Q: What does HSE03 give for ZrHf3O8 (space group Cmmm) (on the lattice of ZrTi3O8)?
A: The computed direct band gap is 5.668 eV.

Q: What does DFT-HSE06 give for Hf3GeO8 (space group P2/m, monoclinic)?
A: The computed direct band gap is 4.090 eV.

Task: estimate the HSE06+D3(BJ) result for PbZn5S6 (space group P3m1).
Answer: computed direct band gap 1.845 eV

Q: What does DFT-HSE06 give for a nanosheet of arsenic triiodide?
A: The computed direct band gap is 3.011 eV.